Calculated properties

Task: estimate the r2SCAN result for Ba2Ag4InGa3 (P-4m2).
Answer: volume-normalized absorption cross section of a small nanosphere in water (400–700 nm) 29 μm²/μm³ and volume-normalized absorption cross section of a small nanosphere in water (700–1350 nm) 4.5 μm²/μm³

Q: What does r2SCAN give for Sr3Ga2Si2 (Immm)?
A: The volume-normalized absorption cross section of a small nanosphere in water (400–700 nm) is 12 μm²/μm³ and the volume-normalized absorption cross section of a small nanosphere in water (700–1350 nm) is 4.6 μm²/μm³.

Q: What does r2SCAN give for CaZn2 (P63/mmc)?
A: The volume-normalized absorption cross section of a small nanosphere in water (400–700 nm) is 19 μm²/μm³ and the volume-normalized absorption cross section of a small nanosphere in water (700–1350 nm) is 3.9 μm²/μm³.

Q: What does r2SCAN give for Y3Sc4S8 (C2/m)?
A: The volume-normalized absorption cross section of a small nanosphere in water (400–700 nm) is 23 μm²/μm³ and the volume-normalized absorption cross section of a small nanosphere in water (700–1350 nm) is 26 μm²/μm³.